Simulation summary

amorphous InGaZnO4 quenched at 270 K/ps, In atom (neighbours O at 2.07, 2.13, 2.21, 2.29, 2.39 and 2.51 Å; nearest metal Ga at 3.08 Å; 4.06 Å from the defect) at an O vacancy (charge +1; the missing O was bonded to 2 In and 1 Ga; nearest metals Ga at 1.3 Å, In at 2.3 Å, In at 3.0 Å, Zn at 3.1 Å and Zn at 3.6 Å) by r2SCAN (remark: not checked against measurements; a learned potential made the glass; it may ionize in a larger cell; this method's Ga and In couplings were 30 to 70% too small in two measured radicals; the isotropic part lacks core polarization; this form is never the stable one in HSE06) → ¹¹⁵In hyperfine tensor average (Axx + Ayy + Azz)/3 230 MHz, smallest-magnitude principal value of the ¹¹⁵In hyperfine tensor 228 MHz, ¹¹⁵In A-tensor principal value (middle by absolute value) 228 MHz, strongest principal hyperfine coupling to the indium-115 nucleus 235 MHz